First-principles data

## hydroxylated α-cristobalite SiO2(101) (single silanols, 4.9 OH/nm²), surface O atom (bonded to Si, and to Hf of the adsorbate; 0.3 Å below the adsorbate-free surface's top heavy atom) beside the adsorbed product of the step O-Hf(NEtMe)3* + H2S → O-Hf(NEtMe)2(SH)* + HNEtMe (earlier: Hf(NEtMe)4 binds at O-H and loses NEtMe as HNEtMe), surface coverage 0.61 nm⁻²
r2SCAN+rVV10 results
remark: the product may have lower forms
r(O-Si): 1.59 Å
O(surface)-Hf(adsorbate) bond distance: 1.98 Å